Formula; Symmetry; Method; Lowest optical phonon at the zone centre (negative if imaginary) [cm⁻¹]
VRb3Te4; #217; LDA; 37.29